Simulation summary

amorphous Ga-Zn oxide (Ga:Zn = 5:1), O atom (bonded to 3 Ga; 3.90 Å from the defect) at an O vacancy holding two H (charge +2; as one H on metal and a hydroxyl; the missing O was bonded to 3 Ga; nearest metals Ga at 1.8 Å, Ga at 1.9 Å, Ga at 2.2 Å, Ga at 3.4 Å and Ga at 3.7 Å) by LAK on r²SCAN geometries (remark: such values missed their lab check; a learned potential made the glass) → ¹⁷O NMR quadrupolar coupling parameter C_Q 4.22 MHz